{"formula": "atomic P on the W(110) surface", "case": "1.8 P atoms/nm², most stable site", "xc": "rev-vdW-DF2", "remark": "this method missed its lab check on pure metals", "adsorption energy (P taken from gaseous PH3 minus 3/2 H2, negative if exothermic) [eV]": -2.65}
{"formula": "O/Pd(100)", "case": "1.6 O atoms/nm², most stable site", "xc": "rev-vdW-DF2", "remark": "this method missed its lab check on pure metals", "adsorption energy (O taken from gaseous H2O minus H2, negative if exothermic) [eV]": 0.94}
{"formula": "AlMe3 adsorbed on AlN(0001), with OH on three in four of the top Al atoms and H2O on the rest", "case": "coverage 1.00 per nm², intact", "xc": "ωB97M-V//r²SCAN+rVV10", "remark": "not checked against measurements; the slab has an unscreened polarization field; the surface is metastable, as it has a lower form", "adsorption energy (against half a free Al2Me6 molecule) [eV]": -0.82}
{"formula": "AlMe2Cl adsorbed on amorphous HfO2 with 6.7 OH per nm²", "case": "coverage 0.84 per nm², intact", "xc": "ωB97M-V//r²SCAN+rVV10", "remark": "not checked against measurements; one small patch, and a learned potential made the glass", "adsorption energy (against half a free [AlMe2Cl]2 molecule) [eV]": -1.44}
{"formula": "AlMe2Cl adsorbed on GaN(0001), with H on three in four of the top Ga atoms", "case": "coverage 0.95 per nm², intact", "xc": "r²SCAN+rVV10", "remark": "not checked against measurements; the slab has an unscreened polarization field; a bond of the surface opens", "adsorption energy (against half a free [AlMe2Cl]2 molecule) [eV]": -1.22}
{"formula": "AlCl3 on the fully Ge–Cl terminated Ge(111) surface", "case": "coverage 0.80 per nm², intact", "xc": "ωB97M-V//r²SCAN+rVV10", "remark": "not checked against measurements", "adsorption energy (against half a free Al2Cl6 molecule) [eV]": 0.31}
{"formula": "clean adatom-covered Si(111)-(2×2) surface", "case": "reaction P2(g) → P2* (adsorption of a growth species), 1.54 nm² cell", "xc": "RPBE//r²SCAN+rVV10", "remark": "not checked against measurements; a bond of the slab itself opens; includes a rearrangement of the surface", "adsorption energy (negative if bound) [eV]": -2.28}
{"formula": "AlMe2Cl adsorbed on amorphous InGaZnO4 with 6.9 OH per nm²", "case": "coverage 0.86 per nm², intact", "xc": "rev-vdW-DF2//r²SCAN+rVV10", "remark": "not checked against measurements; one small patch, and a learned potential made the glass; the surface is metastable, as it has a lower form; a bond of the surface opens", "adsorption energy (against half a free [AlMe2Cl]2 molecule) [eV]": -1.32}